Q: What does r²SCAN+U give for MoPaCr2O8 (space group No. 5)?
A: The depth of the other spin channel's band edge below the valence band maximum is 1.20 eV and the energy of the other spin channel's band edge above the conduction band minimum is 0.85 eV.

Q: What does r²SCAN+U give for MgCeRbBr6 (space group No. 163)?
A: The depth of the other spin channel's band edge below the valence band maximum is 1.45 eV and the energy of the other spin channel's band edge above the conduction band minimum is 0.85 eV.

Q: What does r²SCAN+U give for Co4Ni3YO12 (space group No. 204)?
A: The depth of the other spin channel's band edge below the valence band maximum is 0.01 eV and the energy of the other spin channel's band edge above the conduction band minimum is 0.02 eV.

Task: estimate the r²SCAN+U result for PuLuO4 (space group No. 123).
Answer: depth of the other spin channel's band edge below the valence band maximum 0.07 eV and energy of the other spin channel's band edge above the conduction band minimum 1.29 eV

Task: estimate the r²SCAN+U result for Fe3Mn3Li4Te2O16 (space group No. 8).
Answer: depth of the other spin channel's band edge below the valence band maximum 1.23 eV and energy of the other spin channel's band edge above the conduction band minimum 0.88 eV

Q: What does r²SCAN+rVV10 give for C12H9Cl2CuN3S (space group No. 9)?
A: The depth of the other spin channel's band edge below the valence band maximum is 0.02 eV and the energy of the other spin channel's band edge above the conduction band minimum is 0.96 eV.

Q: What does r²SCAN+U give for SnNpK2Cl8 (space group No. 10)?
A: The depth of the other spin channel's band edge below the valence band maximum is 0.03 eV and the energy of the other spin channel's band edge above the conduction band minimum is 0.74 eV.

Task: estimate the r²SCAN+rVV10 result for C28H28CoN2O6 (space group P-1).
Answer: depth of the other spin channel's band edge below the valence band maximum 0.35 eV and energy of the other spin channel's band edge above the conduction band minimum 0.02 eV

Q: What does r²SCAN+U give for V3Ba2HP6O22 (space group No. 2)?
A: The depth of the other spin channel's band edge below the valence band maximum is 1.85 eV and the energy of the other spin channel's band edge above the conduction band minimum is 1.28 eV.

Q: What does r2SCAN give for PuCuPbS3 (space group No. 11)?
A: The depth of the other spin channel's band edge below the valence band maximum is 0.83 eV and the energy of the other spin channel's band edge above the conduction band minimum is 0.78 eV.

Q: What does r2SCAN give for NpScLi2Se4 (space group No. 10)?
A: The depth of the other spin channel's band edge below the valence band maximum is 1.63 eV and the energy of the other spin channel's band edge above the conduction band minimum is 0.23 eV.

Q: What does r²SCAN+rVV10 give for C15H15Hf (space group No. 176)?
A: The depth of the other spin channel's band edge below the valence band maximum is 0.92 eV and the energy of the other spin channel's band edge above the conduction band minimum is 1.16 eV.

Q: What does r²SCAN+U give for Ti4O3F9 (space group No. 5)?
A: The depth of the other spin channel's band edge below the valence band maximum is 3.71 eV and the energy of the other spin channel's band edge above the conduction band minimum is 0.27 eV.

Task: estimate the r2SCAN result for U2CeS5 (space group No. 33).
Answer: depth of the other spin channel's band edge below the valence band maximum 1.40 eV and energy of the other spin channel's band edge above the conduction band minimum 0.27 eV

Task: estimate the r²SCAN+U result for MoLiNaF6 (space group No. 15).
Answer: depth of the other spin channel's band edge below the valence band maximum 2.63 eV and energy of the other spin channel's band edge above the conduction band minimum 1.08 eV

Q: What does r2SCAN give for UPd2S4 (space group No. 88)?
A: The depth of the other spin channel's band edge below the valence band maximum is 0.46 eV and the energy of the other spin channel's band edge above the conduction band minimum is 0.02 eV.

Q: What does r2SCAN give for AuRb4O4 (space group No. 87)?
A: The depth of the other spin channel's band edge below the valence band maximum is 0.16 eV and the energy of the other spin channel's band edge above the conduction band minimum is 2.64 eV.

Task: estimate the r2SCAN result for ULa2S5 (space group No. 62).
Answer: depth of the other spin channel's band edge below the valence band maximum 1.01 eV and energy of the other spin channel's band edge above the conduction band minimum 0.35 eV

Task: estimate the r²SCAN+U result for Cu3MnSe4O12 (space group No. 2).
Answer: depth of the other spin channel's band edge below the valence band maximum 1.04 eV and energy of the other spin channel's band edge above the conduction band minimum 2.72 eV

Q: What does r²SCAN+U give for Fe2LuO4 (space group No. 1)?
A: The depth of the other spin channel's band edge below the valence band maximum is 0.22 eV and the energy of the other spin channel's band edge above the conduction band minimum is 0.17 eV.

Q: What does r2SCAN give for GdTlP4O12 (space group No. 15)?
A: The depth of the other spin channel's band edge below the valence band maximum is 0.02 eV and the energy of the other spin channel's band edge above the conduction band minimum is 0.70 eV.

Q: What does r²SCAN+U give for Ti2Ba2F11 (space group No. 154)?
A: The depth of the other spin channel's band edge below the valence band maximum is 4.17 eV and the energy of the other spin channel's band edge above the conduction band minimum is 1.34 eV.

Q: What does r²SCAN+U+rVV10 give for K4NiBr6 (space group R-3c)?
A: The depth of the other spin channel's band edge below the valence band maximum is 0.20 eV and the energy of the other spin channel's band edge above the conduction band minimum is 1.62 eV.

Q: What does r²SCAN+U give for Co2Mg3O7 (space group No. 36)?
A: The depth of the other spin channel's band edge below the valence band maximum is 0.10 eV and the energy of the other spin channel's band edge above the conduction band minimum is 0.82 eV.

Task: estimate the r²SCAN+U result for CrBaF4 (space group No. 12).
Answer: depth of the other spin channel's band edge below the valence band maximum 3.60 eV and energy of the other spin channel's band edge above the conduction band minimum 0.30 eV

Task: estimate the r²SCAN+U+rVV10 result for C8H13BaCoNO10 (space group No. 2).
Answer: depth of the other spin channel's band edge below the valence band maximum 0.46 eV and energy of the other spin channel's band edge above the conduction band minimum 0.47 eV

Q: What does r²SCAN+U give for V2OF5 (space group No. 1)?
A: The depth of the other spin channel's band edge below the valence band maximum is 2.76 eV and the energy of the other spin channel's band edge above the conduction band minimum is 1.08 eV.

Q: What does r²SCAN+U give for Cs2KUCl6 (space group Fm-3m)?
A: The depth of the other spin channel's band edge below the valence band maximum is 3.51 eV and the energy of the other spin channel's band edge above the conduction band minimum is 0.04 eV.

Task: estimate the r2SCAN result for Gd2US5 (space group Pnma).
Answer: depth of the other spin channel's band edge below the valence band maximum 1.13 eV and energy of the other spin channel's band edge above the conduction band minimum 0.38 eV

Task: estimate the r²SCAN+rVV10 result for C12H12CuN2O8 (space group No. 2).
Answer: depth of the other spin channel's band edge below the valence band maximum 0.34 eV and energy of the other spin channel's band edge above the conduction band minimum 0.67 eV

Task: estimate the r²SCAN+U result for Co3ZnRb2F12 (space group No. 2).
Answer: depth of the other spin channel's band edge below the valence band maximum 0.55 eV and energy of the other spin channel's band edge above the conduction band minimum 0.01 eV

Task: estimate the r²SCAN+rVV10 result for C6H16Cl4CoN2 (space group C2/c).
Answer: depth of the other spin channel's band edge below the valence band maximum 0.86 eV and energy of the other spin channel's band edge above the conduction band minimum 2.36 eV